First-principles data

Task: estimate the ωB97X-D3(BJ) result for an intermediate of the gas-phase ligand exchange NbI5 + Al(C2H5)3 → Nb(C2H5)I4 + Al(C2H5)2I (singlet, with both the old and the new bonds).
Answer: Al-I distance (bond that the reaction forms) 2.60 Å and Al-I Mayer bond order (bond that the reaction forms) 0.54